Computed values

trigonal Hf4Bi2AsP (P-3m1), neutral hafnium-site vacancy (VHf) (next to 3 P), 32-atom host supercell, chemical potentials taken from the elemental phases
functional: HSE06
remark: doubtful: it includes the strain energy of another functional's geometry
formation energy: 2.7 eV

monoclinic intermetallic Mg8In3 (100) surface (C2/m), 14.4 Å slab
functional: r2SCAN
work function: 3.7 eV

pyrochlore Lu2Ge2O7, gallium substitutional on germanium (GaGe), 1 out of 8
functional: rev-vdW-DF2
remark: doubtful: it includes the strain energy of another functional's geometry
substitution energy: 1.4 eV

In2Ga2AlSb5 (I-4m2), (100) surface, 4.4 Å film
functional: HSE06
ionization energy: 5.2 eV

Sc2InAlC (P4/mmm)
functional: PBEsol
density of states within about 0.4 eV of the Fermi level: 0.269 states/eV per atom
shear modulus (Hill average): 84.90 GPa
Young's modulus (Hill average): 202.9 GPa
elastic constant C11: 234.7 GPa
elastic constant C12: 21.42 GPa
elastic constant C13: 70.79 GPa

tetragonal magnesium carbide (MgC2) (P42/mnm), iridium substitutional on magnesium (IrMg), 1 out of 16
functional: PBEsol
net spin moment of the cell: 1 μB

monoclinic Ge5Si2C (Pm), neutral fluorine interstitial (F_i), 32-atom host supercell, chemical potentials taken from the elemental phases
functional: LDA
remark: doubtful: it includes the strain energy of another functional's geometry
formation energy: -2.3 eV

In5P2As3 (C2), (100) surface, 19.0 Å film
functional: HSE06
mean distance to the nearest neighbour: 2.577 Å
distance between the film's outermost nuclei: 17.93 Å
shortest distance between two atoms: 2.390 Å

quadruple perovskite CaMn3V4O12, selenium substitutional on oxygen (Se_O), 1 out of 24
functional: SOGGA
remark: doubtful: it includes the strain energy of another functional's geometry
substitution energy: 5.7 eV

TaW2Mo (Fm-3m)
functional: EAM (force field)
lowest optical phonon at the zone centre (negative if imaginary): 166.5 cm⁻¹

monoclinic zirconium nitride (Zr8N7) (C2/m), neutral nitrogen-site vacancy (VN) (site 2 of 4), cell size N_atoms = 30
functional: HSE06
density of states within about 0.4 eV of the Fermi level: 0.295 states/eV per atom

Fr4TlBr5 (I4), (100) surface, 11.3 Å film
functional: PBEsol
surface energy: 0.1 J/m2